Computed values

amorphous Al2O3 with 7.2 OH per nm², surface O atom (bonded to 3 Al; accepting an H bond from O; 2.9 Å below the adsorbate-free surface's top heavy atom) beside intact adsorbed SiHCl3, coverage 0.90 per nm²
functional: r2SCAN+rVV10
remark: one small patch, and a learned potential made the glass; the surface is metastable, as it has a lower form; at best metastable, as a reacted form is lower; a bond of the surface opens
distance from O to its nearest bonded Al neighbour: 1.78 Å
d$_{max}$(O–Al): 1.92 Å
H···acceptor distance of the hydrogen bond accepted from O: 1.62 Å